## AcO6ScTe [P312]
MACE-MPA-0+D3(BJ) (machine-learned potential) results
lowest zone-center optical phonon frequency (negative if imaginary): 93.72 cm^-1

## GaNRuSr2 [P4/mmm]
r²SCAN results
E_form: -0.4 eV/atom

## BNi2 [C2/m]
GGA-PBEsol results
remark: without LO-TO splitting
top zone-centre optical mode: 694 cm^-1

## Li3CoO4 [Cmmm]
GGA-PBEsol results
remark: not the ground state
bulk modulus B: 109 GPa

## Pb4SSnTe4 [R3m]
HSE03 results
calculated bandgap: 0.6 eV

## AlAsGa2N2 [Imm2]
PET-OMat-S (machine-learned potential) results
polycrystalline shear modulus in the Voigt-Reuss-Hill approximation: 65.24 GPa
modulus of elasticity (Hill average): 164.0 GPa
νH: 0.257
hardness (Vickers, empirical estimate): 9.852 GPa
longitudinal sound speed in the polycrystalline material: 6.274 km s⁻¹
polycrystalline transverse sound velocity: 3.587 km s⁻¹

## Ga2In2BN5 [Imm2]
GGA-PBEsol results
E_form: -0.2 eV/atom

## BiBrCa2 [R-3m]
optB88-vdW results
lowest zone-center optical phonon frequency (negative if imaginary): 46.87 cm^-1

## Pb3SeSn2Te4 [R-3m]
r²SCAN results
remark: without LO-TO splitting
top zone-centre optical mode: 136 cm^-1

## Al2Au2S3Se [Cm], at the lattice parameters of Au2Ga2SeS3
r²SCAN results
lowest zone-center optical phonon frequency (negative if imaginary): 55.27 cm^-1

## Al5As2P2Sb [R3m]
r²SCAN results
density: 3.365 g/cm³
⟨dNN⟩: 2.431 angstrom
unit-cell edge length a: 4.025 angstrom
cell length c: 49.44 angstrom
average of the 4 shortest interatomic distances from the Al site: 2.469 angstrom

## BaCaTe2 [P4/mmm]
r²SCAN results
E_form: -1.9 eV/atom

## C2TaY [R-3m]
LDA results
average volume per atom: 13 Å^3/atom

## Ti2V [Cmcm]
r²SCAN+SOC results
D(E) averaged from about 0.2 eV below to about 0.2 eV above EF: 1.212 states/eV per atom

## InBr3 [C2/m]
DD-RSH-CAM results
calculated bandgap: 5.1 eV

## As2Ca2PSr [Amm2]
GGA-PBEsol results
D(E) averaged from about 0.4 eV below to about 0.4 eV above EF: 0.099 states/eV per atom
polycrystalline shear modulus in the Voigt-Reuss-Hill approximation: 29.69 GPa
modulus of elasticity (Hill average): 74.34 GPa
ω_max(Γ) of the simulation cell: 368.4 cm^-1
alloy formation enthalpy from the P-62m parent compounds Ca3As2P and Sr3As2P: 11.95 meV per atom
νH: 0.252

## ZrRuNiSi2 [I-4m2]
SevenNet-0 (machine-learned potential) results
polycrystalline shear modulus in the Voigt-Reuss-Hill approximation: 42.19 GPa
modulus of elasticity (Hill average): 117.0 GPa
elastic constant C11: 199.9 GPa
elastic constant C12: 136.3 GPa
elastic constant C13: 157.7 GPa
elastic constant C33: 274.3 GPa

## B11 CuTi, -3% (110) biaxial strain
r²SCAN results
strain perpendicular to the (110) plane: 1.926 %

## F6NiSr [R-3m], -1.5% (11-20) biaxial strain
PBE0 results
calculated Eg^dir: 4.512 eV

## BeHg3S4 [I-42m]
PET-OMat-S+D3(BJ) (machine-learned potential) results
bulk modulus B: 66 GPa

## CuNiCo4 [F-43m]
MACE-MPA-0 (machine-learned potential) results
lowest zone-center optical phonon frequency (negative if imaginary): -52.64 cm^-1

## Sr2AlO3H [I4mm]
GGA-PBEsol results
remark: without LO-TO splitting
top zone-centre optical mode: 925 cm^-1

## CHfN3Nb3 [I4mm]
AM05 results
calculated bandgap: 0.0 eV

## CsS3Si [P-1], at the lattice parameters of CsSiSe3
PET-OMat-S+D3(BJ) (machine-learned potential) results
lowest zone-center optical phonon frequency (negative if imaginary): 15.40 cm^-1